ordered Mg<sub>0.4</sub>Zn<sub>0.6</sub>S<sub>0.2</sub>Se<sub>0.8</sub> [P1]
functional: hybrid DFT (HSE06)
remark: doubtful: it includes the strain energy of another functional's geometry
energy of mixing from Zn5SSe4 and Mg5SSe4 in the I-4 structure: 11.47 meV/atom